Compound  Space group  Case  experimental value  Method  Remark  Result
Sn4C5  C2/m  -  -  PBEsol  -  d_avg (C site to first-shell neighbours) 2.321 Å
SiSe2  C2221  -  SiSe2 (phase not stated): band gap 2.4 eV  HSE06  -  calculated energy band gap 2.86 eV
ScB4N5  I-4  -  -  SevenNet-l3i5 (machine-learned potential)  without LO-TO splitting  top zone-centre optical mode 947 cm-1
AmO2  Fm-3m  -  -  WC  doubtful  DOS within ~0.2 eV of EF 0.925 states/eV per atom; average Fermi velocity 1.967 10⁵ m/s; degree of spin polarisation around EF 100 %
orthorhombic AgCNS  -  -  AgCNS (C2/c): formation enthalpy 21.9 kcal/mol (calorimetry)  r2SCAN  -  formation energy 0.17 eV/atom
Sc2CI2  R-3m  started as R-3m  -  HSE06+D3  -  calculated energy band gap 0.71 eV
MgRuIn  Amm2  -3.6% biaxial strain in the (001) plane, other dimensions held  -  r2SCAN  -  average nearest-neighbor distance 2.709 Å; distance from indium to the closest atom in its first coordination shell 2.692 Å; longest In bond length in the first coordination shell 3.498 Å
BaCo2F6  P-31m  -  -  PBEsol  -  V/N 15.4 A^3/atom
GeC  P3m1  -  -  PBEsol  -  lowest optical-branch frequency at the BZ center (negative for an imaginary mode) 101.3 cm-1
MgCd2Zn3Te6  Cm  -  -  vdW-DF-C09  -  electron effective mass 0.09 m0
Ni5Co2Pt4  Cm  -  -  PBEsol  -  V/N 12.3 A^3/atom
CuAg2In2  P-3m1  -  -  MACE-MPA-0 (machine-learned potential)  -  bulk elastic modulus 62 GPa